Simulation summary

1. SrInI<sub>3</sub> (No. 63): r2SCAN+rVV10 (remark: the crystal is unstable) iodine loss energy referenced to the elemental solid 0.92 eV per I atom